First-principles data

W2MoSi6 [Fmmm], +0.75% uniaxial strain along [001] | DFT (PBEsol) | lattice constant a 4.523 Å | lattice parameter b 7.811 Å | c 13.68 Å | volumetric mass density 8.686 g/cm^3 | ⟨d$_{NN}$⟩ 2.588 Å | shortest Mo nearest-neighbour distance 2.603 Å
NiHgAl$_{4}$ [R-3m], -3% biaxial strain in the (0001) plane | DFT (PBEsol) | lattice constant a 4.013 Å | c 21.80 Å | volumetric mass density 6.016 g/cm^3 | ⟨d$_{NN}$⟩ 2.423 Å | shortest Hg nearest-neighbour distance 2.653 Å | first-shell Hg bond distance (max.) 2.901 Å
Bi$_{2}$Te$_{2}$Se, two-dimensional structure | DFT (PBEsol) | lattice constant a 4.262 Å | ⟨d$_{NN}$⟩ 3.037 Å | vertical height h between the lowest and highest atoms 7.207 Å | shortest Bi nearest-neighbour distance 3.028 Å | first-shell Bi bond distance (max.) 3.072 Å
cobalt monoaluminide (CoAl) [P-6m2] | DFT (PBEsol) | lattice constant a 2.704 Å | c 3.755 Å | volumetric mass density 5.999 g/cm^3 | ⟨d$_{NN}$⟩ 2.442 Å; vs expt.: CoAl (Pm-3m): density = 6.07 g/cm³ (pycnometric)
Hf$_{5}$CN$_{4}$ [C2/m], -1% uniaxial strain along [010] | DFT (PBE) | lattice constant a 10.73 Å | lattice parameter b 3.191 Å | c 7.923 Å | volumetric mass density 13.53 g/cm^3 | ⟨d$_{NN}$⟩ 2.252 Å | shortest Hf nearest-neighbour distance 2.246 Å
AgCu$_{11}$Al$_{4}$ [P-4m2] | DFT (PBE) | lattice constant a 3.689 Å | c 15.29 Å | volumetric mass density 7.302 g/cm^3 | ⟨d$_{NN}$⟩ 2.609 Å | shortest Cu nearest-neighbour distance 2.609 Å | first-shell Cu bond distance (max.) 2.755 Å
MgGd$_{6}$Si$_{2}$S$_{14}$ [P3] | PBE+U | lattice constant a 10.04 Å | c 5.673 Å
In$_{2}$Ga$_{2}$AlP$_{5}$ [R3m], at 1.5 GPa | DFT (PBE) | lattice constant a 3.994 Å | c 49.09 Å | volumetric mass density 4.047 g/cm^3 | ⟨d$_{NN}$⟩ 2.403 Å | shortest Ga nearest-neighbour distance 2.361 Å | first-shell Ga bond distance (max.) 2.423 Å
ordered Ge$_{1.5}$Si$_{1.5}$N$_{4}$ [P-6], +2% biaxial strain in the (0001) plane | DFT (PBEsol) | lattice constant a 7.990 Å | c 2.971 Å | volumetric mass density 4.187 g/cm^3 | ⟨d$_{NN}$⟩ 1.783 Å | shortest Ge nearest-neighbour distance 1.833 Å | first-shell Ge bond distance (max.) 1.881 Å
TiHfCN [P4/mmm], -1.6% uniaxial strain along [001] | DFT (PBEsol) | lattice constant a 3.161 Å | c 4.300 Å | volumetric mass density 9.757 g/cm^3 | ⟨d$_{NN}$⟩ 2.150 Å | shortest Hf nearest-neighbour distance 2.150 Å | first-shell Hf bond distance (max.) 2.235 Å
Ba$_{4}$Fe$_{6}$ReO$_{16}$ [C2] | PBE+U | lattice constant a 14.37 Å | lattice parameter b 10.29 Å | c 10.07 Å | β (conventional cell) 134.4 deg
Cd$_{5}$S$_{2}$SeTe$_{2}$ [R3m], +1% biaxial strain in the (0001) plane | DFT (PBEsol) | lattice constant a 4.387 Å | c 52.89 Å | volumetric mass density 5.427 g/cm^3 | ⟨d$_{NN}$⟩ 2.629 Å | shortest Cd nearest-neighbour distance 2.533 Å | first-shell Cd bond distance (max.) 2.813 Å